non-crystalline In-Zn oxide of metal composition In:Zn = 1:3, O atom (bonded to 2 In and 2 Zn; 2.61 Å from the defect) at interstitial H (charge -1; as a hydroxyl; nearest metals Zn at 2.4 Å, Zn at 2.7 Å, Zn at 2.7 Å, In at 2.8 Å and In at 2.9 Å) by HSE06 on r²SCAN geometries (remark: such values missed their lab check; a learned potential made the glass; it may ionize in a larger cell; metals trap two of the electrons, and in HSE06 such forms are almost never as stable as charge +1; includes a lasting rearrangement of the glass) => ¹⁷O quadrupolar coupling constant C_Q 2.84 MHz
amorphous In-Ga oxide (In:Ga = 1:1), O atom (bonded to 3 In at 2.03 to 2.10 Å), defect-free, quenched sample 5 by HSE06 on r²SCAN geometries (remark: such values missed their lab check; a learned potential made the glass) => ¹⁷O quadrupolar coupling constant C_Q 4.67 MHz
amorphous In-Ga oxide (In:Ga = 3:1), O atom (bonded to 3 In; to 4 In without the defect; 2.72 Å from the defect) at interstitial H (charge -1; as a hydroxyl; nearest metals Ga at 2.4 Å, In at 2.4 Å, In at 2.5 Å, In at 2.7 Å and In at 3.5 Å) by r²SCAN (remark: such values missed their lab check; a learned potential made the glass; metals trap two of the electrons, and in HSE06 such forms are almost never as stable as charge +1; includes a lasting rearrangement of the glass) => ¹⁷O quadrupolar coupling constant C_Q 5.74 MHz, asymmetry η_Q of the quadrupole coupling tensor 0.36
amorphous Ga-Zn oxide (Ga:Zn = 2:1), O atom (bonded to 3 Ga; 3.04 Å from the defect) at interstitial H (charge -1; as H on metal; nearest metals Ga at 1.5 Å, Zn at 2.4 Å, Ga at 2.5 Å, Ga at 2.9 Å and Ga at 3.3 Å) by HSE06 on r²SCAN geometries (remark: such values missed their lab check; a learned potential made the glass; usually not the lowest form at this charge; the sign means little, as η is near 1) => ¹⁷O quadrupolar coupling constant C_Q -5.66 MHz
amorphous In-Ga-Zn oxide (In:Ga:Zn = 1:4:1), O atom (bonded to 3 Ga at 1.88 to 1.95 Å), defect-free, quenched sample 3 by r²SCAN (remark: such values missed their lab check; a learned potential made the glass) => ¹⁷O quadrupolar coupling constant C_Q 4.50 MHz, asymmetry η_Q of the quadrupole coupling tensor 0.74
amorphous In-Ga oxide (In:Ga = 1:5), O atom (bonded to 3 Ga; 2.70 Å from the defect) at an O vacancy holding two H (charge 0; as two H on metals; the missing O was bonded to 3 Ga; nearest metals Ga at 1.9 Å, Ga at 2.0 Å, Ga at 2.1 Å, Ga at 3.7 Å and Ga at 3.9 Å) by LAK on r²SCAN geometries (remark: such values missed their lab check; a learned potential made the glass) => ¹⁷O quadrupolar coupling constant C_Q 5.69 MHz
non-crystalline Ga-Zn oxide of metal composition Ga:Zn = 5:1, O atom (bonded to 3 Ga; 3.28 Å from the defect) at interstitial H (charge -1; as a hydroxyl; nearest metals Zn at 2.3 Å, Ga at 2.3 Å, Ga at 2.4 Å, Ga at 2.7 Å and Ga at 3.0 Å) by HSE06 on r²SCAN geometries (remark: such values missed their lab check; a learned potential made the glass; metals trap two of the electrons; includes a lasting rearrangement of the glass) => ¹⁷O quadrupolar coupling constant C_Q 5.77 MHz
amorphous multicomponent oxide with In, Ga and Zn cations in a mole ratio of 3:1:2, O atom (bonded to 2 In and 2 Zn; 3.54 Å from the defect) at an O vacancy (charge 0; the missing O was bonded to 3 In; nearest metals In at 1.9 Å, In at 1.9 Å, In at 2.3 Å, Zn at 3.5 Å and Zn at 3.5 Å) by r²SCAN (remark: such values missed their lab check; a learned potential made the glass) => ¹⁷O quadrupolar coupling constant C_Q 3.94 MHz, asymmetry η_Q of the quadrupole coupling tensor 0.42
amorphous multicomponent oxide with In, Ga and Zn cations in a mole ratio of 1:3:2, O atom (bonded to 3 Ga at 1.84 to 1.96 Å), sample 8, generated by quenching, no defect introduced by r²SCAN (remark: such values missed their lab check; a learned potential made the glass) => ¹⁷O quadrupolar coupling constant C_Q 4.09 MHz, asymmetry η_Q of the quadrupole coupling tensor 0.64
non-crystalline Ga-Zn oxide of metal composition Ga:Zn = 1:1, O atom (bonded to 2 Ga and 2 Zn at 1.87 to 2.21 Å), sample 8, generated by quenching, no defect introduced by r²SCAN (remark: such values missed their lab check; a learned potential made the glass; the sign means little, as η is near 1) => ¹⁷O quadrupolar coupling constant C_Q -2.08 MHz, asymmetry η_Q of the quadrupole coupling tensor 0.96
amorphous multicomponent oxide with In, Ga and Zn cations in a mole ratio of 2:1:2, O atom (neighbours Ga at 1.81 Å (which has 4 O), Zn at 2.01 Å (3 O), In at 2.43 Å (6 O), In at 2.51 Å (6 O); 3.15 Å from the defect) at an O vacancy (charge 0; the missing O was bonded to 3 In and 1 Zn; nearest metals In at 1.7 Å, Zn at 1.8 Å, In at 2.1 Å, In at 2.6 Å and Zn at 3.5 Å) by HSE06 on r²SCAN geometries (remark: such values missed their lab check; a learned potential made the glass) => ¹⁷O quadrupolar coupling constant C_Q -3.06 MHz, asymmetry η_Q of the quadrupole coupling tensor 0.71
amorphous multicomponent oxide with In, Ga and Zn cations in a mole ratio of 1:1:2, O atom (bonded to 1 In, 1 Ga and 2 Zn; 3.74 Å from the defect) at an O vacancy (charge +2; the missing O was bonded to 1 Ga and 3 Zn; nearest metals Zn at 2.1 Å, Zn at 2.3 Å, Ga at 2.9 Å, Zn at 2.9 Å and Zn at 3.4 Å) by LAK on r²SCAN geometries (remark: such values missed their lab check; a learned potential made the glass; the sign means little, as η is near 1) => ¹⁷O quadrupolar coupling constant C_Q -2.97 MHz
amorphous multicomponent oxide with In, Ga and Zn cations in a mole ratio of 2:3:1, O atom (bonded to 2 In and 1 Ga; to 1 In and 2 Ga without the defect; 2.04 Å from the defect) at an O vacancy (charge +2; the missing O was bonded to 4 In; nearest metals In at 2.0 Å, In at 2.3 Å, In at 2.3 Å, In at 2.4 Å and Ga at 3.8 Å) by LAK on r²SCAN geometries (remark: such values missed their lab check; a learned potential made the glass; includes a lasting rearrangement of the glass) => ¹⁷O quadrupolar coupling constant C_Q 4.07 MHz
amorphous multicomponent oxide with In, Ga and Zn cations in a mole ratio of 3:2:1, O atom (bonded to 3 In; 3.84 Å from the defect) at interstitial H (charge -1; as H on metal; nearest metals In at 1.8 Å, In at 1.9 Å, In at 2.7 Å, In at 3.0 Å and Zn at 3.2 Å) by r²SCAN (remark: such values missed their lab check; a learned potential made the glass; usually not the lowest form at this charge) => ¹⁷O quadrupolar coupling constant C_Q 5.85 MHz, asymmetry η_Q of the quadrupole coupling tensor 0.13
amorphous In-Zn oxide (In:Zn = 1:2), O atom (bonded to 1 In and 3 Zn; 2.95 Å from the defect) at an O vacancy holding one H (charge +1; as H on metal; the missing O was bonded to 2 In and 1 Zn; nearest metals Zn at 1.8 Å, In at 2.0 Å, In at 2.3 Å, In at 3.2 Å and Zn at 3.5 Å) by LAK on r²SCAN geometries (remark: such values missed their lab check; a learned potential made the glass) => ¹⁷O quadrupolar coupling constant C_Q 2.61 MHz
amorphous multicomponent oxide with In, Ga and Zn cations in a mole ratio of 5:1:6, O atom (bonded to 1 In and 2 Zn; to 2 In and 2 Zn without the defect; 3.49 Å from the defect) at an O vacancy with one H 3.2 Å away (charge -1; as H on metal; the missing O was bonded to 1 In, 1 Ga and 1 Zn; the metals nearest to the vacant site are In at 1.7 Å, In at 2.0 Å, In at 2.3 Å, Zn at 2.3 Å and Zn at 3.7 Å) by HSE06 on r²SCAN geometries (remark: such values missed their lab check; a learned potential made the glass; the structure isn't a minimum in HSE06; metals trap two of the electrons, and in HSE06 such forms are almost never as stable as charge +1) => ¹⁷O quadrupolar coupling constant C_Q 2.91 MHz
non-crystalline In-Ga oxide of metal composition In:Ga = 2:1, O atom (of a hydroxyl; neighbours Ga at 1.93 Å (which has 6 O), In at 2.08 Å (5 O); H at 1.011 Å; 1.01 Å from the defect) at an O vacancy holding two H (charge +2; as one H on metal and a hydroxyl; the missing O was bonded to 2 In and 2 Ga; nearest metals Ga at 1.8 Å, Ga at 1.9 Å, In at 2.7 Å, In at 3.2 Å and Ga at 3.5 Å) by HSE06 on r²SCAN geometries (remark: such values missed their lab check; a learned potential made the glass; includes a lasting rearrangement of the glass) => ¹⁷O quadrupolar coupling constant C_Q 6.09 MHz, asymmetry η_Q of the quadrupole coupling tensor 0.27
amorphous multicomponent oxide with In, Ga and Zn cations in a mole ratio of 4:1:1, O atom (bonded to 4 In; 3.01 Å from the defect) (the higher in coupling of 2 such) at an O vacancy with one H 2.9 Å away (charge -1; as H on metal; the missing O was bonded to 3 In and 1 Zn; the metals nearest to the vacant site are In at 1.9 Å, In at 2.1 Å, Zn at 2.2 Å, In at 2.2 Å and In at 3.6 Å) by HSE06 on r²SCAN geometries (remark: such values missed their lab check; a learned potential made the glass; it may ionize in a larger cell; metals trap two of the electrons, and in HSE06 such forms are almost never as stable as charge +1; the sign means little, as η is near 1) => ¹⁷O quadrupolar coupling constant C_Q 1.94 MHz
non-crystalline In-Ga oxide of metal composition In:Ga = 1:2, O atom (bonded to 1 In and 2 Ga at 1.82 to 2.05 Å), sample 8, generated by quenching, no defect introduced by r²SCAN (remark: such values missed their lab check; a learned potential made the glass) => ¹⁷O quadrupolar coupling constant C_Q 4.83 MHz, asymmetry η_Q of the quadrupole coupling tensor 0.43
non-crystalline Ga-Zn oxide of metal composition Ga:Zn = 1:2, O atom (bonded to 3 Ga and 1 Zn; 2.68 Å from the defect) at interstitial H (charge -1; as H on metal; nearest metals Ga at 1.6 Å, Ga at 2.4 Å, Zn at 3.0 Å, Zn at 3.2 Å and Zn at 3.3 Å) by HSE06 on r²SCAN geometries (remark: such values missed their lab check; a learned potential made the glass; usually not the lowest form at this charge; includes a lasting rearrangement of the glass) => ¹⁷O quadrupolar coupling constant C_Q 3.71 MHz
amorphous In-Ga-Zn oxide (In:Ga:Zn = 2:1:1), O atom (bonded to 1 In and 2 Ga; 3.84 Å from the defect) at interstitial H (charge +1; as a hydroxyl; nearest metals Ga at 2.3 Å, In at 2.6 Å, In at 2.8 Å, Ga at 3.1 Å and In at 3.2 Å) by LAK on r²SCAN geometries (remark: such values missed their lab check; a learned potential made the glass; includes a lasting rearrangement of the glass) => ¹⁷O quadrupolar coupling constant C_Q 5.70 MHz
amorphous In-Ga-Zn oxide (In:Ga:Zn = 3:1:1), O atom (bonded to 4 In; 3.41 Å from the defect) at an O vacancy (charge +2; the missing O was bonded to 2 In and 1 Ga; nearest metals Ga at 1.8 Å, In at 2.0 Å, In at 2.5 Å, In at 3.4 Å and Zn at 3.5 Å) by r²SCAN (remark: such values missed their lab check; a learned potential made the glass; includes a lasting rearrangement of the glass; the sign means little, as η is near 1) => ¹⁷O quadrupolar coupling constant C_Q -0.90 MHz, asymmetry η_Q of the quadrupole coupling tensor 0.91
amorphous In-Ga-Zn oxide (In:Ga:Zn = 1:2:1), O atom (bonded to 1 In and 2 Ga; to 1 In, 2 Ga and 1 Zn without the defect; 2.65 Å from the defect) at interstitial H (charge -1; as a hydroxyl; nearest metals Zn at 2.5 Å, Zn at 2.5 Å, Ga at 2.6 Å, Ga at 2.6 Å and Ga at 2.9 Å) by r²SCAN (remark: such values missed their lab check; a learned potential made the glass; metals trap two of the electrons, and in HSE06 such forms are almost never as stable as charge +1; includes a lasting rearrangement of the glass) => ¹⁷O quadrupolar coupling constant C_Q -5.07 MHz, asymmetry η_Q of the quadrupole coupling tensor 0.71
amorphous In-Ga-Zn oxide (In:Ga:Zn = 1:3:6), O atom (bonded to 3 Ga; 3.17 Å from the defect) at an O vacancy holding one H (charge -1; as H on metal; the missing O was bonded to 1 Ga and 3 Zn; nearest metals Zn at 1.7 Å, Ga at 1.8 Å, Zn at 2.1 Å, Zn at 2.1 Å and Ga at 3.4 Å) by HSE06 on r²SCAN geometries (remark: such values missed their lab check; a learned potential made the glass; it may ionize in a larger cell; metals trap two of the electrons, and in HSE06 such forms are almost never as stable as charge +1) => ¹⁷O quadrupolar coupling constant C_Q 4.91 MHz